Calculations on a Be-for-Ga substitution (6-fold site) in Ga₂GeO₅ [Pnnm, No. 58] (sublattice concentration 1/8) with HSE06 yield a calculated E_gap (HOMO-LUMO) of 2.876 eV, a cell spin magnetic moment of 1 μB and a largest local magnetic moment (spin contribution) of 0.746 μB.
Calculations on an As-for-S substitution in FeLiCsS₂ [Cmme, No. 67] (sublattice concentration 1/12) with PBEsol yield a calculated E_gap (HOMO-LUMO) of 0.000 eV.
With MVS, we obtain for Fe substituting for Cu in stannite Cu2CdSiTe4 [I-42m] (1 in 8) a calculated E_gap (HOMO-LUMO) of 0.244 eV.
Calculations on Ag at a substitutional site (site 1 of 3) in open-framework Si (Si24) [Cmcm, No. 63] (2.78% Ag doping) with WC (remark: doubtful: the moment doesn't fit the electron count, so bands are partly filled on this k-mesh) yield a calculated E_gap (HOMO-LUMO) of 0.000 eV.
With PBEsol+D3(BJ), we obtain for Cd₇MgO₈ [P3m1, No. 156] a calculated E_gap (HOMO-LUMO) of 0.086 eV.
Calculations on Pb substituting for Ti in Ti6Al2O [Fm-3m] (1 in 24) with PBEsol yield a calculated E_gap (HOMO-LUMO) of 0.000 eV.
Calculations on a Bi-for-Sr substitution (12-fold site) in Ruddlesden–Popper Ti₂Sr₃O₇ [I4/mmm, No. 139] (sublattice concentration 1/6) with HSE06 yield a calculated E_gap (HOMO-LUMO) of 0.000 eV.
With LDA, we obtain for a neutral S vacancy (site 5 of 7) in Mg3Pb5S7Se [Cm] (48-atom cell) a calculated E_gap (HOMO-LUMO) of 0.000 eV.
With DD-r2SCANH, we obtain for an Y-for-Sn substitution in ilmenite SnZnO₃ (sublattice concentration 1/8) a calculated E_gap (HOMO-LUMO) of 0.000 eV, a cell spin magnetic moment of 1 μB and a largest local magnetic moment (spin contribution) of 0.147 μB.
With HSEsol, we obtain for a Mg-for-Sn substitution (next to 4 Si) in Si₂GeSn [P1, No. 1] (sublattice concentration 1/8) (remark: doubtful) a calculated E_gap (HOMO-LUMO) of 0.455 eV.
Calculations on a neutral Hg-on-As antisite in SnHg₂GeAs₄ [I4̄, No. 82] (32-atom supercell) with MN15-L yield a calculated E_gap (HOMO-LUMO) of 0.000 eV.
Calculations on a neutral vacant O site (3-fold site) in MgC₂O₄ [P2₁/c, No. 14] (28-atom supercell) with HSE06 yield a calculated E_gap (HOMO-LUMO) of 3.206 eV.
With HSE06, we obtain for Sr substituting for Rb in RbK2IrH6 [Fm-3m] (1 in 4) a calculated E_gap (HOMO-LUMO) of 0.000 eV.
Calculations on Sn₂Si₅CGe₆ [P1, No. 1] with N12 yield a calculated E_gap (HOMO-LUMO) of 0.000 eV.
With HSE06, we obtain for a neutral native Ta interstitial in TaP [I4₁md, No. 109] (36-atom supercell) a calculated E_gap (HOMO-LUMO) of 0.000 eV.
With DD-r2SCANH, we obtain for a Rb-for-Sr substitution in SrGe₂O₅ [C2/c, No. 15] (sublattice concentration 1/4) a calculated E_gap (HOMO-LUMO) of 3.663 eV, a cell spin magnetic moment of 1 μB and a largest local magnetic moment (spin contribution) of 0.806 μB.
With DD-r2SCANH, we obtain for a Ge-for-Ga substitution (site 1 of 2) in PbGa₂Br₆ [R3, No. 146] (sublattice concentration 1/8) a calculated E_gap (HOMO-LUMO) of 2.438 eV, a cell spin magnetic moment of 1 μB and a largest local magnetic moment (spin contribution) of 0.270 μB.
With HSE06, we obtain for a neutral Ge vacancy (site 2 of 6) in Ge11Si [P1] (36-atom cell) a calculated E_gap (HOMO-LUMO) of 0.000 eV.
Calculations on a neutral N vacancy (site 2 of 4) in InAlN2 [Pmn21] (32-atom cell) with HSE06 yield a calculated E_gap (HOMO-LUMO) of 0.000 eV.
Calculations on a F-for-O substitution (next to 1 Mo) in natrochalcite-type NaH₃Co₂Mo₂O₁₀ (sublattice concentration 1/20) with PBEsol (remark: doubtful: the cell isn't fully relaxed) yield a calculated E_gap (HOMO-LUMO) of 0.000 eV.
With SCAN+rVV10, we obtain for a neutral Ga-on-Sb antisite (site 2 of 3) in Ga₇P₂As₂Sb₃ [Cm, No. 8] (28-atom supercell) a calculated E_gap (HOMO-LUMO) of 0.000 eV.
Calculations on a neutral vacant In site (site 2 of 2) in HfIn₂MnO₆ [R3, No. 146] (40-atom supercell) with PBEsol0 yield a calculated E_gap (HOMO-LUMO) of 2.636 eV, a cell spin magnetic moment of 17 μB and a largest local magnetic moment (spin contribution) of 4.583 μB.
Calculations on a neutral Ca-on-Fe antisite in Fe₂CaBa₃O₉ [P3̄m1, No. 164] (30-atom supercell) with DD-PBE0 (remark: doubtful: the moment doesn't fit the electron count, so bands are partly filled on this k-mesh) yield a calculated E_gap (HOMO-LUMO) of 0.000 eV, a cell spin magnetic moment of 3 μB and a largest local magnetic moment (spin contribution) of 2.438 μB.
With vdW-DF-cx, we obtain for Pb substituting for Ti in Ti2VO5 [C2/c] (1 in 8) a calculated E_gap (HOMO-LUMO) of 0.000 eV.
With HSE06, we obtain for a neutral Pb-on-Te antisite in CdPb₂STe₂ [P3̄m1, No. 164] (24-atom supercell) a calculated E_gap (HOMO-LUMO) of 0.000 eV.
Calculations on VNbTa₆C₄ [P3m1, No. 156] with HSE06 yield a calculated E_gap (HOMO-LUMO) of 0.000 eV.
With r2SCAN, we obtain for a P-for-O substitution (site 4 of 4) in CuK₆Si₂O₈ [P1̄, No. 2] (sublattice concentration 1/16) (remark: doubtful: two programs disagree under PBEsol) a calculated E_gap (HOMO-LUMO) of 0.915 eV.
Calculations on a Te-for-P substitution (site 3 of 3) in Al₃NP₂ [P4̄m2, No. 115] (sublattice concentration 1/16) with rev-vdW-DF2 yield a calculated E_gap (HOMO-LUMO) of 0.000 eV.
Calculations on a Ni-for-Co substitution in GaCoCr₂O₆ [R3, No. 146] (14.3% Ni doping) with r2SCAN yield a calculated E_gap (HOMO-LUMO) of 0.000 eV.
With PBEsol, we obtain for an I-for-Te substitution (site 2 of 4) in Sb₆S₂Te₇ [C2/m, No. 12] (sublattice concentration 1/21) a calculated E_gap (HOMO-LUMO) of 0.000 eV.
Calculations on N substituting for O in MgZr3O [Pm-3m] (1 in 8) with SOGGA yield a calculated E_gap (HOMO-LUMO) of 0.000 eV.
Calculations on a P-for-C substitution in Al₂Ta₃C [P4₁32, No. 213] (sublattice concentration 1/4) with HSE06 yield a calculated E_gap (HOMO-LUMO) of 0.000 eV.